compound, case, theory, remark, result
reaction Ru(acac)2* → Ru(CH3C(O)CHC(CH2)O)(acac)* + H* on Al/Ru-terminated RuAl(110), acac: acetylacetonate, optB88-vdW//rev-vdW-DF2, this method puts whole depositions too far uphill, reaction energy (each species adsorbed separately) 0.08 eV
step in which adsorbed Si3H8 and adsorbed Cl react to give adsorbed SiH3SiH2SiH2 and adsorbed HCl on Si/Ti-terminated Ti5Si3(0001), -, r2SCAN+rVV10//rev-vdW-DF2, "not checked against measurements; run without spin, with rev-vdW-DF2's change with spin added; the program warned about an electronic state; an adsorbate has partly split", reaction energy (each species adsorbed separately) 1.79 eV
elementary step BH3* → BH2* + H* on Cl-covered Rh(211) with 5.6 preadsorbed Cl atoms per nm², 1.07 nm² cell, r2SCAN+rVV10//rev-vdW-DF2, not checked against measurements; the slab's lower magnetic state isn't used, reaction energy (each species adsorbed separately) -0.46 eV
HCOOH(ads) → COOH(ads) + H(ads) on Ru(10-15) with 2.2 nm⁻² of preadsorbed trimethylenemethane, "1.35 nm² cell, tmm: trimethylenemethane", rev-vdW-DF2, not checked against measurements; the layer rearranges into a lower form than its reference; an adsorbed state may be short-lived; the layer has a lower arrangement that the search missed; the search may have missed a lower arrangement of the layer, reaction energy (each species adsorbed separately) -0.49 eV
otherwise H-covered Si(001)-(2×1) with SB steps (rebonded), "reaction Br* + H* → HBr(g) (recombinative desorption) at the two atoms of the upper terrace's last dimer (Si-Br and Ge-H), 4.73 nm² cell", r2SCAN+rVV10, not checked against measurements, reaction energy (to the separated products) 2.71 eV
the reaction TaCp(CO)4* → TaCp(CO)3* + CO* on N-terminated ε-TaN(10-11), -, RPBE//rev-vdW-DF2, this method puts whole depositions too far uphill, reaction energy (each species adsorbed separately) -1.70 eV
reaction MoCl5* + SiI3* → MoCl4* + SiClI3* on Mo/Si-terminated tetragonal MoSi2(110), -, r2SCAN+rVV10//rev-vdW-DF2, this method puts whole depositions too far uphill, reaction energy (each species adsorbed separately) -0.04 eV
amorphous SiOCN with 11% H (modelled as Si40O40N18C10H14), "reaction Si-O + CH3OH → Si-OCH3 + H-O of one molecule with one Si-O bond, at one 1.64 Å bond picked as typical, with the attacked Si bonded to 2 O and 2 C, and the leaving O to 2 Si at an angle of 120° to the bond", r2SCAN+rVV10, this method missed its lab check on reaction energies; the glass is a bond-switching model; other bonds change too; the attacked bond doesn't fully break, "reaction energy (from the free gas and the empty glass, negative if favourable) 1.44 eV"
dissociation of adsorbed CH3NC into adsorbed CH2NC and H on Si/Ti-terminated C54 TiSi2(131) (a < b < c setting), -, r2SCAN+rVV10//rev-vdW-DF2, not checked against measurements, reaction energy (each species adsorbed separately) 0.54 eV
the reaction CH3CHCH2* → CH2CHCH2* + H* on Ir(100), -, r2SCAN+rVV10//rev-vdW-DF2, not checked against measurements, reaction energy (each species adsorbed separately) -0.67 eV
"surface reaction CH3C(CH3)NCHCH_ads → CH3CCH3_ads + CHCHN_ads on NiAl(100), Al termination", -, r2SCAN+rVV10//rev-vdW-DF2, not checked against measurements, reaction energy (each species adsorbed separately) -0.83 eV
the reaction AlH2(N(CH3)2)* → AlH2* + N(CH3)2* on Al/Cu-terminated θ-CuAl2(101), -, r2SCAN+rVV10//rev-vdW-DF2, this method puts whole depositions too far uphill, reaction energy (each species adsorbed separately) 0.39 eV
otherwise clean InN(10-10) surface, "reaction Cl* + H* → HCl(g) (recombinative desorption) at two bonded surface atoms (In-Cl and N-H), 1.61 nm² cell", RPBE//r2SCAN+rVV10, not checked against measurements, "reaction energy (to the separated products) 2.67 eV; reaction energy (to the adsorbed products, before desorption) 2.61 eV; desorption energy of the gaseous product 0.06 eV"
"amorphous Si2N2O terminated with 1.7 NH2, 3.4 OH and 3.4 NH groups per nm²", "etch step (*NH)2(*O)Si(OH) + HCl(g) → (*NH)2SiCl(OH) + *OH (HCl breaking the Si-O back bond), at the Si that starts bonded to O at 1.62, O at 1.66, N at 1.70 and N at 1.73 Å, whose 1.66 Å bond breaks, 1.18 nm² cell", r2SCAN+rVV10, "not checked against measurements; its edge-sharing tetrahedra may be unusually reactive; one patch of a glass that a learned potential made; one site of one small amorphous model; the surface is metastable, as it has a lower form", reaction energy (from the separated reactants to the product) -0.02 eV
CH3OH* → CH2OH* + H* on Mo(321) already carrying 1.2 × 10¹⁴ C6H6/cm², 1.67 nm² cell, r2SCAN+rVV10//rev-vdW-DF2, not checked against measurements, reaction energy (each species adsorbed separately) -0.79 eV
β-Si3N4(0001) with 6.0 NH2 and 6.0 NH per nm², "reaction N-H* + N-Ta(NMe2)4* → (N)2Ta(NMe2)3* + HNMe2 (later ligand exchange; following N-H* + Ta(NMe2)5 → N-Ta(NMe2)4* + HNMe2; the grafted Ta is bonded to one NH of the surface), 1.50 nm² cell", HSE06-D3(BJ)//r2SCAN+rVV10 with a ωB97M-V cluster correction, not checked against measurements; may be largely strain, "reaction energy (to the separated products) 0.88 eV; reaction energy (to the adsorbed products, before desorption) 0.64 eV; desorption energy of the gaseous product 0.24 eV"